MnCoAg2Cl6 (#146) by r2SCAN+U → μ0M 0.11 T
AuHf3N (#63) by r2SCAN → interband imaginary permittivity ε″ at 0.5 eV 30, interband imaginary permittivity ε″ at 0.75 eV 25, interband imaginary permittivity ε″ at 1 eV 28, interband imaginary permittivity ε″ at 1.25 eV 24, interband imaginary permittivity ε″ at 1.5 eV 18, interband imaginary permittivity ε″ at 2 eV 19
TcLiKCl6 (#163) by r2SCAN+rVV10 → Curie–Weiss θ -17 K
PtTa2Ti2 (#139) by r2SCAN → λ at the reflectance dip 400 nm, reflectance at the dip 44 %
Zn3Pt2Sr4 (#12) by r2SCAN → DOS(EF) (with SOC) 0.52 per eV per atom
ScPO4·2H2O (#14) by HSE06 → computed electronic band gap 7.1 eV
InAg5Mg4 (#123) by r2SCAN → average volume of magnesium atoms by Bader partitioning 6.3 Å^3, average volume of silver atoms by Bader partitioning 27.7 Å^3, average volume of indium atoms by Bader partitioning 20.7 Å^3
Pd5Sc6 (#65) by r2SCAN → Sc 3d partial density of states at the Fermi level per eV per Sc atom 0.60, Pd 4d partial density of states at the Fermi level per eV per Pd atom 0.14
NbTl2CsBr8 (#10) by r2SCAN + spin-orbit coupling → valence-band spin-splitting energy 0.00 meV, valence-band spin-splitting coefficient α 0.00 eV Å, conduction-band spin splitting 0.00 meV, CB spin-splitting coefficient α 0.00 eV Å
TiUO5 (#15) by r2SCAN shifted to the HSE06 gap + spin-orbit coupling → index of refraction for 589 nm light polarized perpendicular to the bc-plane 2.36, index of refraction for b-polarized light (589 nm) 2.45, real part of the refractive index for E ∥ c at 589 nm 2.51
Rh2GeSb (#31) by r2SCAN → shear modulus of elasticity 77.3 GPa, Young's modulus 200 GPa, Poisson's ratio ν 0.29, mass density 9.83 g/cm3, bulk modulus B 161 GPa, universal elastic anisotropy index 0.21
InFeLiF6 (#102) by HSE06 → computed min. direct gap 2.81 eV
IrSi3P3 (#1) by r2SCAN → ΔEf -0.4 eV per atom
Zn3Au6Ca2 (#167) by r2SCAN → mean atoms-in-molecules (AIM) charge on Ca 1.50 e, mean atoms-in-molecules (AIM) charge on Au -0.72 e, mean atoms-in-molecules (AIM) charge on Zn 0.44 e
SrAuScSe3 (Cmcm) by r2SCAN → Au–Se nearest-neighbor distance 2.53 Å, Sc–Se nearest-neighbor distance 2.78 Å, Sr–Se nearest-neighbor distance 3.10 Å
TcRb2Br2Cl4 (#139) by HSE06 → computed min. direct gap 3.09 eV
Cd2LaNaO4 (#139) by r2SCAN → m*_DOS (electrons) 0.21 m0, electron effective density of states (Nc) at 300 K 2.4e+18 per cm³, splitting between the lowest and second-lowest conduction bands 4.37 eV, hole effective mass 0.96 m0, hole density-of-states effective mass 6.2 m0, NV (300 K) 3.9e+20 per cm³
NiCo3Zr2 (#166) by r2SCAN → net spin moment 0.6 μB/atom
Li4SnSb2 (R-3m), 121Sb Mössbauer spectrum by r2SCAN → Sb Mössbauer isomer shift with respect to InSb 0.64 mm/s, antimony nuclear quadrupole coupling e²Qq -0.59 mm/s, principal EFG component Vzz at the Sb site 1.34 ×10²¹ V/m², asymmetry parameter of the electric field gradient at Sb 0.00
YCoRuSi2 (I-4m2) by r2SCAN → 4d-projected electron count per Y site in the occupied bands 2.1, mean energy of the filled yttrium 4d states measured from the Fermi level -2.83 eV, 3d-projected electron count per Co site in the occupied bands 8.0, mean energy of the filled cobalt 3d states measured from the Fermi level -1.74 eV, 4d-projected electron count per Ru site in the occupied bands 7.6, mean energy of the filled ruthenium 4d states measured from the Fermi level -2.85 eV
MgCoAs2O7 (P21/c) by HSE06 → largest absolute integrated magnetization in any Co atomic sphere 2.58 μ_B
ordered Ga0.5Al0.5CrO3 (#146) by r2SCAN+U → K/μ 1.90, longitudinal sound velocity vL 8.81 km/s, transverse elastic wave velocity vt 4.89 km/s, Debye velocity 5.45 km/s, θD 768 K, lower limit of lattice thermal conductivity 2.3 W/m·K
Mn2WHf (#123) by r2SCAN → principal EFG component Vzz at the Hf site -2.03 ×10²¹ V/m², asymmetry parameter of the electric field gradient at Hf 0.00, modulus of the hafnium nuclear quadrupole coupling e²Qq/h 165 MHz, highest-frequency Hf NQR line 35.4 MHz, principal EFG component Vzz at the W site -2.15 ×10²¹ V/m², asymmetry parameter of the electric field gradient at W 0.00
IrInBaO6 (#149) by HSE06 → largest absolute integrated magnetization in any Ir atomic sphere 0.74 μ_B, largest absolute integrated magnetization in any O atomic sphere 0.23 μ_B
RuFeLaGe2 (#119) by r2SCAN → average volume of lanthanum atoms by Bader partitioning 21.3 Å^3, average volume of iron atoms by Bader partitioning 13.4 Å^3, average volume of ruthenium atoms by Bader partitioning 19.5 Å^3, average volume of germanium atoms by Bader partitioning 19.0 Å^3
AlCrMo (#107) by r2SCAN → Neel temperature 1210 K, mean-field critical temperature 1490 K, Curie–Weiss θ 624 K, width of the magnon spectrum 959 meV, maximum spin-wave velocity 160 km/s
NpLi2NaCl6 (#146) by r2SCAN → absolute local spin moment on Np including SOC 3.56 μ_B, net spin magnetisation including spin-orbit coupling 3.88 μB per formula unit
KNH2SO3 (#57) by r2SCAN → principal EFG component Vzz at the S site 2.61 ×10²¹ V/m², asymmetry parameter of the electric field gradient at S 0.07, modulus of the sulfur nuclear quadrupole coupling e²Qq/h 4.39 MHz, highest-frequency S NQR line 2.20 MHz
Cr(NH3)4(OH)Cl2·2H2O (P-1) by r2SCAN+U+rVV10 shifted to the HSE06 gap → static refractive index n(0) 1.61, optical permittivity ε_opt 2.58, real part of the complex refractive index at 589 nm 1.62, Δn (long-wavelength limit) 0.023, optical anisotropy Δn (589 nm) 0.025, constringence 55
LaRuGa (C2/m) by r2SCAN → principal EFG component Vzz at the La site 21.5 ×10²¹ V/m², asymmetry parameter of the electric field gradient at La 0.06, modulus of the lanthanum nuclear quadrupole coupling e²Qq/h 107 MHz, highest-frequency La NQR line 22.9 MHz, principal EFG component Vzz at the Ru site 17.7 ×10²¹ V/m², asymmetry parameter of the electric field gradient at Ru 0.56
GaCu2Te3 (#9) by r2SCAN+rVV10 → Cu–Te nearest-neighbor distance 2.53 Å, Ga–Te nearest-neighbor distance 2.61 Å
RhRuMgPu (#216) by r2SCAN → ΔEf -0.4 eV per atom